DFT results

Task: estimate the DFT (r2SCAN) result for hafnium at the zirconium position in L12 zirconium trialuminide (substituted fraction x = 1/8).
Answer: density of electronic states g(E) within roughly 0.4 eV on either side of the Fermi level 0.402 states/eV per atom